crystal & symmetry & functional & calculated band gap [eV] \\
\hline
AuF$_{4}$Li & I4/mcm, #140 & HSE06 & 3.90 \\
Hf2Se3S3 & Pm & r2SCAN+D4 & 0.68 \\
BiGaO$_{3}$ & Cm, #8 & DD-r2SCANH with spin-orbit coupling & 3.64 \\
BeF$_{4}$LiNa & R$\bar{3}$, #148 & r2SCAN & 7.94 \\